amorphous Ga-Zn-O with Ga:Zn = 1:5, O atom (bonded to 4 Zn; 2.93 Å from the defect) at an O vacancy (charge +2; the missing O was bonded to 4 Zn; nearest metals Zn at 2.1 Å, Zn at 2.6 Å, Zn at 2.7 Å, Zn at 2.8 Å and Zn at 3.4 Å) by r2SCAN (remark: not checked against measurements; a learned potential made the glass; without the cell's charged background, about 0.2 eV higher per unit of positive charge; with the core hole its sign may differ) -> O 1s BE shift (initial state only) vs. mean O BE of the defect-free film 0.47 eV, initial-state O 1s core-level binding energy shift relative to the same atom in the defect-free structure 0.42 eV
amorphous mixed oxide of indium, gallium and zinc in the atomic proportions 2:3:1, O atom (bonded to 2 In, 1 Ga and 1 Zn; 3.00 Å from the defect) at interstitial H (charge -1; as a hydroxyl; nearest metals Zn at 2.3 Å, Zn at 2.4 Å, In at 2.6 Å, Ga at 2.6 Å and Ga at 2.7 Å) by r2SCAN (remark: not checked against measurements; a learned potential made the glass; metals trap two of the electrons, and in HSE06 such forms are almost never as stable as charge +1; includes a lasting rearrangement of the glass; without the cell's charged background, about 0.2 eV higher per unit of positive charge; with the core hole its sign may differ) -> O 1s BE shift (initial state only) vs. mean O BE of the defect-free film 0.17 eV, initial-state O 1s core-level binding energy shift relative to the same atom in the defect-free structure -0.16 eV
amorphous In-Ga-O with In:Ga = 1:1, O atom (bonded to 1 In and 2 Ga; 3.11 Å from the defect) at an O vacancy holding two H (charge 0; as two H on metals; the missing O was bonded to 3 Ga; nearest metals Ga at 1.6 Å, Ga at 2.1 Å, Ga at 2.4 Å, In at 3.3 Å and Ga at 3.4 Å) by r2SCAN (remark: not checked against measurements; a learned potential made the glass; includes a lasting rearrangement of the glass; with the core hole its sign may differ) -> O 1s BE shift (initial state only) vs. mean O BE of the defect-free film 0.15 eV, initial-state O 1s core-level binding energy shift relative to the same atom in the defect-free structure 0.04 eV
amorphous In-Ga-O with In:Ga = 1:2, O atom (bonded to 2 In and 1 Ga; 3.00 Å from the defect) at an O vacancy (charge 0; the missing O was bonded to 1 In and 2 Ga; nearest metals Ga at 1.2 Å, In at 2.2 Å, Ga at 2.6 Å, Ga at 2.8 Å and Ga at 3.5 Å) by r2SCAN (remark: not checked against measurements; a learned potential made the glass; with the core hole its sign may differ) -> O 1s BE shift (initial state only) vs. mean O BE of the defect-free film -0.46 eV, initial-state O 1s core-level binding energy shift relative to the same atom in the defect-free structure -0.14 eV
amorphous Ga-Zn oxide (Ga:Zn = 2:1), O atom (bonded to 3 Ga; 3.58 Å from the defect) at interstitial H (charge -1; as a hydroxyl; nearest metals Ga at 2.4 Å, Zn at 2.5 Å, Zn at 2.7 Å, Ga at 3.2 Å and Ga at 3.2 Å) by r2SCAN (remark: not checked against measurements; a learned potential made the glass; metals trap two of the electrons; without the cell's charged background, about 0.2 eV higher per unit of positive charge; with the core hole its sign may differ) -> O 1s BE shift (initial state only) vs. mean O BE of the defect-free film 0.12 eV, initial-state O 1s core-level binding energy shift relative to the same atom in the defect-free structure 0.01 eV
amorphous In-Ga-O with In:Ga = 1:5, O atom (bonded to 2 In and 1 Ga; 3.95 Å from the defect) at an O vacancy (charge 0; the missing O was bonded to 1 In and 2 Ga; nearest metals Ga at 1.4 Å, In at 1.7 Å, Ga at 2.6 Å, Ga at 3.5 Å and Ga at 3.5 Å) by r2SCAN (remark: not checked against measurements; a learned potential made the glass; includes a lasting rearrangement of the glass; with the core hole its sign may differ) -> O 1s BE shift (initial state only) vs. mean O BE of the defect-free film -0.25 eV, initial-state O 1s core-level binding energy shift relative to the same atom in the defect-free structure -0.24 eV
amorphous Ga-Zn-O with Ga:Zn = 5:1, O atom (bonded to 2 Ga and 1 Zn; 3.47 Å from the defect) at an O vacancy holding two H (charge 0; as two H on metals; the missing O was bonded to 2 Ga and 1 Zn; nearest metals Ga at 1.7 Å, Ga at 1.9 Å, Zn at 2.0 Å, Ga at 3.0 Å and Ga at 3.2 Å) by r2SCAN (remark: not checked against measurements; a learned potential made the glass; with the core hole its sign may differ) -> O 1s BE shift (initial state only) vs. mean O BE of the defect-free film -0.29 eV, initial-state O 1s core-level binding energy shift relative to the same atom in the defect-free structure -0.20 eV
amorphous mixed oxide of indium, gallium and zinc in the atomic proportions 1:1:2, O atom (bonded to 1 In, 1 Ga and 2 Zn; 2.81 Å from the defect) at an O vacancy (charge 0; the missing O was bonded to 2 In, 1 Ga and 1 Zn; nearest metals Ga at 1.6 Å, In at 1.9 Å, Zn at 2.3 Å, In at 2.7 Å and Ga at 3.0 Å) by r2SCAN (remark: not checked against measurements; a learned potential made the glass; includes a lasting rearrangement of the glass; with the core hole its sign may differ) -> O 1s BE shift (initial state only) vs. mean O BE of the defect-free film 0.48 eV, initial-state O 1s core-level binding energy shift relative to the same atom in the defect-free structure 0.10 eV
amorphous mixed oxide of indium, gallium and zinc in the atomic proportions 3:1:2, O atom (neighbours Ga at 1.86 Å (which has 4 O), In at 2.08 Å (6 O), In at 2.20 Å (6 O); 2.85 Å from the defect) at an O vacancy holding one H (charge -1; as H on metal; the missing O was bonded to 1 In, 1 Ga and 2 Zn; nearest metals Ga at 2.0 Å, Zn at 2.1 Å, Zn at 2.1 Å, In at 2.5 Å and Ga at 3.3 Å) by r2SCAN (remark: not checked against measurements; a learned potential made the glass; it may ionize in a larger cell; metals trap two of the electrons, and in HSE06 such forms are almost never as stable as charge +1; without the cell's charged background, about 0.2 eV higher per unit of positive charge; with the core hole its sign may differ) -> O 1s BE shift (initial state only) vs. mean O BE of the defect-free film -0.35 eV, initial-state O 1s core-level binding energy shift relative to the same atom in the defect-free structure -0.55 eV
amorphous mixed oxide of indium, gallium and zinc in the atomic proportions 2:1:1, O atom (bonded to 1 In and 2 Ga; 3.46 Å from the defect) at an O vacancy with one H 2.3 Å away (charge -1; as H on metal; the missing O was bonded to 1 In, 1 Ga and 1 Zn; the metals nearest to the vacant site are Ga at 1.6 Å, In at 1.8 Å, Zn at 2.6 Å, Zn at 2.9 Å and Ga at 3.4 Å) by r2SCAN (remark: not checked against measurements; a learned potential made the glass; metals trap two of the electrons, and in HSE06 such forms are almost never as stable as charge +1; without the cell's charged background, about 0.2 eV higher per unit of positive charge; with the core hole its sign may differ) -> O 1s BE shift (initial state only) vs. mean O BE of the defect-free film 0.46 eV, initial-state O 1s core-level binding energy shift relative to the same atom in the defect-free structure 0.04 eV
amorphous In-Zn-O with In:Zn = 1:5, O atom (bonded to 1 In and 3 Zn; 3.21 Å from the defect) at an O vacancy holding one H (charge +1; as H on metal; the missing O was bonded to 4 Zn; nearest metals Zn at 1.9 Å, Zn at 2.0 Å, Zn at 2.2 Å, Zn at 2.3 Å and Zn at 2.7 Å) by r2SCAN (remark: not checked against measurements; a learned potential made the glass; without the cell's charged background, about 0.2 eV higher per unit of positive charge; with the core hole its sign may differ) -> O 1s BE shift (initial state only) vs. mean O BE of the defect-free film 0.05 eV, initial-state O 1s core-level binding energy shift relative to the same atom in the defect-free structure 0.01 eV
InGaZnO4 (amorphous, low density, 5.53 g/cm³), O atom (bonded to 1 Ga and 2 Zn; 3.21 Å from the defect) (the lower in shift of 2 such) at two interstitial H from a split H2 (charge 0; as one H on metal and a hydroxyl; the metals nearest to either H are Zn at 1.7 Å, Zn at 1.7 Å, Zn at 2.3 Å, Ga at 2.4 Å and Ga at 2.6 Å) by r2SCAN (remark: not checked against measurements; a learned potential made the glass; with the core hole its sign may differ) -> O 1s BE shift (initial state only) vs. mean O BE of the defect-free film -0.29 eV, initial-state O 1s core-level binding energy shift relative to the same atom in the defect-free structure 0.31 eV
amorphous In-Ga-Zn oxide (In:Ga:Zn = 3:1:1), O atom (neighbours Zn at 1.94 Å (which has 3 O), Zn at 2.10 Å (4 O), In at 2.11 Å (5 O), In at 2.12 Å (5 O); 3.13 Å from the defect) at an O vacancy holding one H (charge +1; as H on metal; the missing O was bonded to 3 In and 1 Zn; nearest metals In at 2.1 Å, In at 2.2 Å, Zn at 2.6 Å, In at 2.7 Å and Zn at 2.9 Å) by r2SCAN (remark: not checked against measurements; a learned potential made the glass; without the cell's charged background, about 0.2 eV higher per unit of positive charge; with the core hole its sign may differ) -> O 1s BE shift (initial state only) vs. mean O BE of the defect-free film 0.58 eV, initial-state O 1s core-level binding energy shift relative to the same atom in the defect-free structure 0.23 eV
amorphous mixed oxide of indium, gallium and zinc in the atomic proportions 1:4:1, O atom (bonded to 1 In and 2 Ga; 3.49 Å from the defect) (the lower in shift of 2 such) at interstitial H (charge -1; as a hydroxyl; nearest metals Ga at 2.3 Å, Ga at 2.5 Å, Ga at 2.5 Å, Ga at 2.9 Å and In at 3.3 Å) by r2SCAN (remark: not checked against measurements; a learned potential made the glass; metals trap two of the electrons, and in HSE06 such forms are almost never as stable as charge +1; includes a lasting rearrangement of the glass; without the cell's charged background, about 0.2 eV higher per unit of positive charge; with the core hole its sign may differ) -> O 1s BE shift (initial state only) vs. mean O BE of the defect-free film -0.61 eV, initial-state O 1s core-level binding energy shift relative to the same atom in the defect-free structure 0.09 eV
amorphous mixed oxide of indium, gallium and zinc in the atomic proportions 1:2:1, O atom (bonded to 1 In, 1 Ga and 1 Zn; 2.82 Å from the defect) at an O vacancy (charge 0; the missing O was bonded to 1 In, 1 Ga and 1 Zn; nearest metals In at 1.3 Å, Ga at 1.7 Å, Zn at 3.2 Å, In at 3.4 Å and Zn at 3.5 Å) by r2SCAN (remark: not checked against measurements; a learned potential made the glass; includes a lasting rearrangement of the glass; with the core hole its sign may differ) -> O 1s BE shift (initial state only) vs. mean O BE of the defect-free film 0.34 eV, initial-state O 1s core-level binding energy shift relative to the same atom in the defect-free structure 0.32 eV
amorphous In-Zn-O with In:Zn = 2:1, O atom (bonded to 2 In and 2 Zn; 2.71 Å from the defect) at an O vacancy holding two H (charge 0; as two H on metals; the missing O was bonded to 4 In; nearest metals In at 1.9 Å, In at 2.1 Å, In at 2.4 Å, In at 2.6 Å and In at 3.4 Å) by r2SCAN (remark: not checked against measurements; a learned potential made the glass; with the core hole its sign may differ) -> O 1s BE shift (initial state only) vs. mean O BE of the defect-free film -0.56 eV, initial-state O 1s core-level binding energy shift relative to the same atom in the defect-free structure 0.26 eV